First-principles data

formula	symmetry	case	method	remark	result
bare θ-TaN(0001), ending in Ta	-	S atom (bonded to 3 Ta of the surface) of reacted EtSH (split into C2H5 (on Ta), S (on Ta) and H (on Ta)), coverage 1.12 per nm²	RPBE ΔSCF on r2SCAN+rVV10 geometries	its lab check passed, but had no case like this; the surface is metastable, as it has a lower form; other products may be lower	BE(S 2p3/2) relative to the Fermi edge with single-line experimental calibration 161.58 eV
clean GaAs(001)-c(4×4)α surface	-	reaction Sb(CH3)3(g) → Sb(CH3)2* + CH3* (dissociative adsorption; Sb(CH3)2 goes to the Ga atom and CH3 to the As atom) at the two atoms of one dimer (bare Ga and bare As), the dimer is the middle one of its block, 1.28 nm² cell	transition-state theory on rev-vdW-DF2//r2SCAN+rVV10	r2SCAN+rVV10 missed its lab check on barriers; a lower path may exist	common logarithm of the barrier-crossing frequency per free site, in s⁻¹, from the gas at 1 Torr and 400 °C -5.6; common logarithm of the barrier-crossing frequency per free site, in s⁻¹, from the gas at 1 Torr and 550 °C -3.8; common logarithm of the barrier-crossing frequency per free site, in s⁻¹, from the gas at 1 Torr and 700 °C -2.6; common logarithm of the rate constant in s⁻¹ for the adsorbed reactant to cross the barrier at 400 °C -0.2; common logarithm of the rate constant in s⁻¹ for the adsorbed reactant to cross the barrier at 550 °C 2.7; common logarithm of the rate constant in s⁻¹ for the adsorbed reactant to cross the barrier at 700 °C 4.7
Au (gold)	Fm-3m	freestanding 1.19-nm-thick (111)-oriented thin film, 5 atomic layers, with 6.8 Cl atoms/nm² adsorbed in an ordered layer on the top face	RPBE on rescaled r2SCAN geometries	-	electronic density of states D(EF) per atom of the conducting material 0.404 states/(eV atom)
Si vacancy close to the SiO2/strained Si0.5Ge0.5(001) interface (in-plane lattice constant of Si)	-	4.9 Å into the Si0.5Ge0.5 from interface 1, at a site bonded to 2 Ge + 2 Si	TASK	one site in one model; a nearby site is lower; a lower state of another sort isn't counted; the same calculation in HSE06 missed its lab check	thermodynamic charge-state transition energy (-1/-2) from the valence band top of Si0.5Ge0.5 0.27 eV